Simulation summary

gadolinium nickel iridium silicide (Gd₂NiIr₃Si₄) (space group P-4m2) by r2SCAN => net moment 0.00 μB per atom
yttrium copper arsenide (YCuAs₂) (space group P4/nmm) by PBE => net moment 0.00 μB per atom
FeGa2CrO6 (space group Pc) by r2SCAN+U => net moment 0.00 μB per atom
Mg₄MoO₃N₂ (space group P6₃/mmc) by r2SCAN => net moment 0.00 μB per atom
SrLaNI2 (space group C2/m) by r2SCAN+rVV10 => net moment 0.00 μB per atom
CrSCl (space group P1) by PBE => net moment 1.00 μB per atom
Zr₃Co intermetallic (space group Cmcm) by r2SCAN => net moment 0.00 μB per atom
thallium mercury tin telluride (Tl₂HgSnTe₄) (space group I-42m) by PBEsol => net moment 0.00 μB per atom
Th₄Mn₆Ge₄C₃ (space group C2/m) by r2SCAN => net moment 0.00 μB per atom
manganese iron oxide (Mn₃FeO₈) (space group Cmmm) by r2SCAN+U => net moment 0.00 μB per atom
Zn4B6O13 (space group I-43m) by r2SCAN => net moment 0.00 μB per atom
indium zirconium bromide (In₂ZrBr₆) (space group Fm-3m) by rev-vdW-DF2 => net moment 0.00 μB per atom
Co₂₁Ir₂Pt₆ intermetallic (space group C2/m) by r2SCAN (remark: the magnetic order is undecided) => net moment 1.55 μB per atom
delta-AlO(OH) (space group Pmn2₁) by HSE06+D3 => net moment 0.00 μB per atom
SrAgSF (space group P4/nmm) by r2SCAN+rVV10 => net moment 0.00 μB per atom
Al2B2P2O11 (space group Cm) by PBE => net moment 0.00 μB per atom